Simulation summary

Within DFT-PBEsol, the (111) surface of Ba2Si (space group Fm-3m) (9.3 Å film) is found to have an ionization energy of 2.06 eV.
TlTaS$_3$(010) (space group Pnma) (5.3 Å thick) was studied in DFT-PBE, where its ionization energy equals 6.24 eV.
Within PBE+D3(BJ), an ultrathin sheet of bulk Janus 3R-MoSSe (3L) (remark: doubtful) is found to have an ionization energy of 5.77 eV.
A slab model of the (100) surface of zirconium oxide (ZrO$_2$) (roughly 7 Å in thickness, outermost O sites occupied by Se) was studied in HSE06@PBE (remark: doubtful: the step to a band edge, which was taken from another method's bands, may not hold here), where its ionization energy equals 5.81 eV.